Simulation summary

compound	space group	system	method	result
GaAl4As5	Imm2	+0.5% uniaxial strain along [001]	LDA	static dielectric constant 12.1
ZrTi2TaVN5	Imm2	-4.5% uniaxial strain along [001], other dimensions held	r²SCAN	density of states within about 0.2 eV of the Fermi level 0.428 states/eV per atom; spin polarisation near the Fermi level 15.54 %; largest spin moment on one atom 1.719 μB
Tl2LaLuS4	C2/m	on the lattice of Cs2LaLuS4	PBE	mean electron effective mass 0.78 m_e
HgK₂O₂	I4/mmm	ε_[110] = +0.5%, uniaxial	PBE+SOC	energy relative to the unstrained cell 0.100 meV/atom; uniaxial stress, positive in tension 0.296 GPa